amorphous Hf0.7Zr0.3O1.45N0.36 on GaN / r2SCAN with hybrid band edges (remark: a learned potential made the glass) / valence-band offset ΔEv (barrier for holes) 0.30 eV